First-principles data

Mn2TeCl2 (Ibam); r2SCAN+rVV10; net spin moment 0.00 μ_B/atom
monoclinic In12P10S3 (Cc); r2SCAN+rVV10; net spin moment 0.00 μ_B/atom
hexagonal HfFeSi (P-62m); r2SCAN meta-GGA; net spin moment 0.00 μ_B/atom
WCr2Be4B4 (I4/mmm); r2SCAN meta-GGA (remark: the magnetic order is undecided); net spin moment 0.00 μ_B/atom
NiAs2S4 (P-1); r2SCAN+rVV10; net spin moment 0.00 μ_B/atom
triclinic LaBN2 (P-1); r2SCAN+rVV10; net spin moment 0.00 μ_B/atom
tetragonal Ag5PO4 (I-42m); r2SCAN+rVV10; net spin moment 0.00 μ_B/atom
orthorhombic CuMnO2 (Pnma); r2SCAN+U; net spin moment 0.00 μ_B/atom
hexagonal TiGe2N4 (P63/mmc); r2SCAN meta-GGA; net spin moment 0.00 μ_B/atom
monoclinic Ti2VCoZnSi (P21/m); r2SCAN meta-GGA; net spin moment 0.00 μ_B/atom
BiPO4 (Pnma); r2SCAN meta-GGA; net spin moment 0.00 μ_B/atom
Ni11Ir (P4/nmm); r2SCAN meta-GGA (remark: the magnetic order is undecided); net spin moment 0.70 μ_B/atom
trigonal MnZrSe3 (P-31c); r2SCAN+rVV10; net spin moment 0.00 μ_B/atom
tetragonal Cu4I3Br (I-42m); r2SCAN meta-GGA; net spin moment 0.00 μ_B/atom
K2Fe2Si2O7(O2) (P-1); r2SCAN meta-GGA; net spin moment 0.00 μ_B/atom
monoclinic Cu2Sn3SiN4 (P21); r2SCAN+rVV10; net spin moment 0.00 μ_B/atom